DFT results

| crystal | space group | functional | result |
|---|---|---|---|
| Nb6Mo5Cr | Immm | r²SCAN | resistivity times mean free path along worst axis 13.5 ×10⁻¹⁶ Ω m² |
| Ir4 Mg1 | I4/m, no. 87 | r²SCAN | resistivity times mean free path along worst axis 20.0 ×10⁻¹⁶ Ω m² |
| Ba3 In2 Zn1 | Cmmm, no. 65 | r²SCAN | resistivity times mean free path along worst axis 25.2 ×10⁻¹⁶ Ω m² |
| Co4 Ir1 | Imma, no. 74 | r²SCAN | resistivity times mean free path along worst axis 11.9 ×10⁻¹⁶ Ω m²; spin polarisation of current 48 % |
| As1 Ge1 S2 Th4 | P2/m, no. 10 | r²SCAN+rVV10 | resistivity times mean free path along worst axis 17.5 ×10⁻¹⁶ Ω m² |
| Al1 Ga6 Zn5 | C2/m, no. 12 | r²SCAN | resistivity times mean free path along worst axis 12.3 ×10⁻¹⁶ Ω m² |
| TaCu | Pmmn | r²SCAN | resistivity times mean free path along worst axis 23.2 ×10⁻¹⁶ Ω m² |
| In2 Pd3 Sc3 Sn1 | Amm2, no. 38 | r²SCAN | resistivity times mean free path along worst axis 53.0 ×10⁻¹⁶ Ω m² |
| B4 Ca1 | P4/mbm, no. 127 | r²SCAN | resistivity times mean free path along worst axis 38.1 ×10⁻¹⁶ Ω m² |
| Ag1 F9 Na2 Rb3 | C2/m, no. 12 | r²SCAN | resistivity times mean free path along worst axis 268 ×10⁻¹⁶ Ω m²; spin polarisation of current 100 % |
| Pt2InSn | Pmmn | r²SCAN | resistivity times mean free path along worst axis 16.7 ×10⁻¹⁶ Ω m² |
| HfCuAl5 | P4/mmm | r²SCAN | resistivity times mean free path along worst axis 11.6 ×10⁻¹⁶ Ω m² |